1. reaction Ru(dmbd)(CO)3* + O* → Ru(dmbd)(CO)2* + CO2* on Ru(0001) precovered with 5.0 O per nm², 1.59 nm² cell, dmbd: 2,3-dimethylbutadiene: rev-vdW-DF2 (remark: this method missed its lab check on clean surfaces' barriers; only an estimate, as no saddle converged; the clean surface's cell may differ in width; the clean surface's value is doubtful) transition-state destabilization relative to the clean surface, both energies referenced to the gas (positive = less stable) 1.37 eV
2. ALD surface step HCOOH* + Cl* → HCOO* + HCl* on Mo(110) with 5.3 nm⁻² of preadsorbed Cl, 1.12 nm² of surface per periodic cell: rev-vdW-DF2 (remark: this method missed its lab check on clean surfaces' barriers; only an estimate, as no saddle converged) transition-state destabilization relative to the clean surface, both energies referenced to the gas (positive = less stable) 0.73 eV